Computed values

ordered InSe0.5S0.5 (R3m), sheet, number of layers: 2 | PBE+D3 (remark: doubtful) | E_vac − E_CBM: 4.86 eV